DFT results

formula	symmetry	method	ε_s
Mg2LiAlSe4	Cm	r2SCAN	7